DFT results

[r2SCAN] tetragonal Li1 N1 S1 Sr2 [#123]: computed band gap = 0.59 eV
[HISS] rhombohedral Cd2 Pb2 S3 Te1 [#160]: m_e* = 0.74 m₀
[PBEsol] YAuS2 [P2/m]: frequency of the lowest Γ-point optical mode (negative values denote imaginary frequencies) = 35.32 cm^-1
[optB88-vdW] cubic Mn1 Rh1 Sn1 Ti1 [#216], constrained to the TiMnRhGe lattice (remark: without LO-TO splitting): top zone-centre optical mode = 283 cm^-1
[LDA] monoclinic Na1 S1 Sb1 [#11] (remark: doubtful: it includes the strain energy of another functional's geometry): formation energy = -0.62 eV atom⁻¹
[PBEsol] rhombohedral Ni1 Y1 Zn4 [#160]: frequency of the lowest Γ-point optical mode (negative values denote imaginary frequencies) = 76.84 cm^-1
[r2SCAN] trigonal Li2 S3 Se1 Ta2 [#156]: formation energy = -1.38 eV atom⁻¹
[PBEsol] orthorhombic Al3 Cu2 Pd1 Sc2 Zr1 [#38]: near-Fermi-level density of states (DOS, window half-width ≈ 0.2 eV) = 0.629 states/eV per atom
[PBEsol] orthorhombic Ag1 Ga3 Sc2 [#25], under 4 GPa: computed band gap = 0.00 eV
[HSE06] orthorhombic B1 Ga1 N1 Sb1 [#26]: computed band gap = 0.00 eV
[r2SCAN] cubic K [#229], (001) plane strained biaxially by +2%: ρ_0λ within the basal plane = 23.05 10⁻¹⁶ Ω m², c-axis resistivity–mean free path product = 23.02 10⁻¹⁶ Ω m², ΔE vs. the undeformed cell = 0.701 meV atom⁻¹, ⟨σ_∥⟩ (tension positive) = 0.067 GPa
[r2SCAN] Cu3Au-type CrPt3, under biaxial strain of +1.5% in the (001) plane, other dimensions fixed (remark: without LO-TO splitting): top zone-centre optical mode = 197 cm^-1
[rVV10] tetragonal F5 Ga1 In2 [#107], uniaxial strain ∥ [110]: -1%: ΔE vs. the undeformed cell = 0.044 meV atom⁻¹, axial stress under uniaxial loading (tensile positive) = -0.069 GPa
[r2SCAN] tetragonal As1 Fr1 Na2 S4 [#121]: average volume per atom = 29.2 Å³ per atom
[PET-MAD-S 1.6 (machine-learned potential)] trigonal ordered Sn0.125Ge0.125Si0.75 [#156] (remark: without LO-TO splitting): top zone-centre optical mode = 486 cm^-1
[r2SCAN] tetragonal As1 Ba4 I1 Te2 [#139]: frequency of the lowest Γ-point optical mode (negative values denote imaginary frequencies) = 40.41 cm^-1